Computed values

When NiCo<sub>2</sub>Si<sub>6</sub> [No. 164] (pressurized to 8 GPa) is calculated with DFT (PBEsol), the a-axis length is 3.710 Å, the length of lattice vector c is 9.143 Å, the mass density is 5.259 g/cm^3, the ⟨d<sub>NN</sub>⟩ is 2.256 Å, the distance from cobalt to the closest atom in its first coordination shell is 2.238 Å and the largest Co–ligand distance in the first coordination shell is 2.283 Å.

When SnGeSi2O8 [P1] (+0.75% uniaxial strain along [001]) is calculated with DFT (r2SCAN), the a-axis length is 5.076 Å, the b-axis lattice constant is 6.930 Å, the length of lattice vector c is 7.033 Å, the mass density is 2.909 g/cm^3, the ⟨d<sub>NN</sub>⟩ is 1.674 Å and the distance from oxygen to the closest atom in its first coordination shell is 1.611 Å.

When In<sub>2</sub>O<sub>3</sub> [No. 167] (pressurized to 15 GPa) is calculated with DFT (PBEsol), the a-axis length is 5.427 Å, the mass density is 7.804 g/cm^3, the ⟨d<sub>NN</sub>⟩ is 2.078 Å and the mean distance between the indium site and the 6 closest atoms is 2.145 Å. When In2O3 (rhombohedral, R-3c) at ambient pressure is measured, the density is 7.31 g/cm³ (calculated from the unit cell). When In2O3 (α, corundum, R-3c) at ambient pressure is measured, a = 5.487, c = 14.51 Å.

When Ag<sub>7</sub>Nb [No. 229] is calculated with DFT (PBE), the a-axis length is 6.602 Å, the mass density is 9.788 g/cm^3 and the ⟨d<sub>NN</sub>⟩ is 2.859 Å.